Within an independent-particle absorption spectrum (r2SCAN, shifted to HSE06's gap), Al₂MgGeN₄ [#31] (gap: HSE06, wavelength: 589, thickness: 500) is found to have a computed blueshift of the optical absorption onset from the electronic band gap of 0.07 eV, an optical constant n at 589 nm of 2.08 and a birefringence at 589 nm of 0.033.
Mg3Te2Se [Cc] was studied in an independent-particle absorption spectrum (r2SCAN, shifted to HSE06's gap), where its computed blueshift of the optical absorption onset from the electronic band gap equals 0.09 eV, its birefringence at 589 nm equals 0.002 and its optical constant n at 589 nm equals 2.35.